Within r2SCAN meta-GGA, CrCoSi (space group Pnma) is found to have a modulus of elasticity in shear of 125 GPa, a Young's modulus of elasticity of 301 GPa, a Poisson coefficient of 0.20, a mass per unit volume of 6.43 g/cm3, an inverse volume compressibility of 167 GPa and a Ranganathan–Ostoja-Starzewski anisotropy index of 0.22.

Within r2SCAN meta-GGA, tetragonal CaTi2Sb2O (space group P4/mmm, tetragonal) is found to have a volume dependence of the magnetic moment, ∂ln m/∂ln V of 1.68 and an inverse volume compressibility of 65.3 GPa.

Within r2SCAN meta-GGA, monoclinic Li4RhTiO6 (space group C2, monoclinic) is found to have an effective electron mass in the b direction of 8.4 m_0 and an effective mass of electrons along the crystallographic a axis of 10 m_0.

Within r2SCAN meta-GGA, trigonal Ga2SnF8 (space group P-3m1, trigonal) is found to have a volume of 14.3 Å³ per atom.